DFT results

Calculations on Sb on the Se site (next to 4 Cu) in ordered Cu2Te0.5Se2.5 (space group Pmmn) (1 in 20) with DFT (r2SCAN) yield a unit-cell edge length a of 7.677 Å, a unit-cell edge length b of 8.335 Å, a length of lattice vector c of 6.614 Å, an average of the 4 shortest interatomic distances from the doping site of 2.567 Å and a ΔV/V (per-atom volumes) of 0.937 %.